Computed values

When N on O's site in β-Ga2O3 (C2/m) (on the O site with 3 Ga neighbours at a mean 1.91 Å, net spin 0 μB at charge +3 and 1 μB at charge +2, in a metastable form at charge +3) is calculated with hybrid DFT (HSE06) (remark: one charge is never the lowest (negative U); a lower electronic state was found), the mass-weighted displacement ΔQ between the charge states (+3/+2) is 3.07 amu^½ Å and the largest displacement of an atom between the charge states (+3/+2) is 0.23 Å.
We ran DD-r2SCAN on the (Cᵢ + Ga_Si) complex in Si (spin-polarized, total moment 0 μB at charge state +1 and 1 μB at charge state 0, not the lowest-energy structure but a metastable one at charge state +1) (remark: one charge would lose its carrier to a band) and found that its mass-weighted displacement ΔQ between the charge states (+1/0) is 0.77 amu^½ Å and its largest displacement of an atom between the charge states (+1/0) is 0.06 Å.
When Ru on Ga's site in wurtzite GaN (P63mc) (net spin 1 μB at charge +2 and 0 μB at charge +1) is calculated with DFT (r2SCAN), the mass-weighted displacement ΔQ between the charge states (+2/+1) is 0.98 amu^½ Å and the largest displacement of an atom between the charge states (+2/+1) is 0.05 Å.
When Te_O in monoclinic HfO₂ (3-fold Hf-coordinated O site, mean distance 2.08 Å, total magnetic moment 1 μB for q = +1 and 0 μB for q = 0) is calculated with HISS (remark: it has rearranged away from the named sites; one charge is never the lowest (negative U)), the mass-weighted displacement ΔQ between the charge states (+1/0) is 3.67 amu^½ Å and the largest displacement of an atom between the charge states (+1/0) is 0.21 Å.
When extra H atom at an interstitial site near the amorphous Al₂O₃/amorphous InGaZn₄O₇ interface (d = 1.2 Å from interface 1 into a-InGaZn₄O₇, bonding: 1 O (q = +1), 1 In (q = -1)) is calculated with hybrid DFT (HSE06) (remark: one site in one model; a metastable level; the glass itself may hold the carrier; this method missed its lab check; includes rebonding), the mass-weighted displacement ΔQ between the charge states (0/-1) is 14.2 amu^½ Å.
When Au on Si's site in 4H-SiC (P63mc) (on the hexagonal site of Si, net spin 1 μB at charge -2 and 0 μB at charge -3) is calculated with HISS, the mass-weighted displacement ΔQ between the charge states (-2/-3) is 0.79 amu^½ Å and the largest displacement of an atom between the charge states (-2/-3) is 0.05 Å.
We ran HSE06+D3(BJ) on interstitial hydrogen near the interface between amorphous HfO₂ and monolayer MoS₂ (d = 0.2 Å from interface 1 into a-HfO₂, bonding: 1 O (q = +1), 1 Hf (q = -1)) (remark: one site in one model; one charge is only metastable; this method missed its lab check; includes rebonding) and found that its mass-weighted displacement ΔQ between the charge states (+1/-1) is 18.3 amu^½ Å.
We ran DD-r2SCAN on Si_N in aluminum nitride AlN (spin magnetic moments of 3 and 2 μB in charge states +2 and +1, respectively) (remark: the spin is unsure) and found that its mass-weighted displacement ΔQ between the charge states (+2/+1) is 1.51 amu^½ Å and its largest displacement of an atom between the charge states (+2/+1) is 0.15 Å.
When interstitial C in β-Si3N4 (P63/m) (net spin 0 μB at charge +2 and 1 μB at charge +1) is calculated with hybrid DFT (HSE06), the mass-weighted displacement ΔQ between the charge states (+2/+1) is 4.15 amu^½ Å and the largest displacement of an atom between the charge states (+2/+1) is 0.54 Å.
We ran DD-r2SCAN on Os_Si in alpha-quartz O₂Si (spin-polarized, total moment 2 μB at charge state 0 and 3 μB at charge state -1, not the lowest-energy structure but a metastable one at charge state 0) and found that its mass-weighted displacement ΔQ between the charge states (0/-1) is 3.13 amu^½ Å and its largest displacement of an atom between the charge states (0/-1) is 0.30 Å.
We ran hybrid DFT (HSE06) on extra H atom at an interstitial site near the amorphous Al₂O₃/amorphous In₃GaZn₂O₈ interface (0.5 Å deep in the amorphous In₃GaZn₂O₈ measured from interface #1, number of bonds: 1 to O for charge +1 e, 1 to Ga and 1 to Zn for charge -1 e) (remark: one site in one model; one charge is only metastable; this method missed its lab check; includes rebonding) and found that its mass-weighted displacement ΔQ between the charge states (+1/-1) is 9.9 amu^½ Å.
When S_O in bixbyite In₂O₃ (Ia3̄, no. 206) (spin magnetic moments of 0 and 1 μB in charge states +6 and +5, respectively) is calculated with DD-r2SCAN (remark: it has rearranged away from the named sites; the same atoms are lower as another defect; one charge is never the lowest (negative U); an unsure charge correction), the mass-weighted displacement ΔQ between the charge states (+6/+5) is 7.33 amu^½ Å and the largest displacement of an atom between the charge states (+6/+5) is 1.01 Å.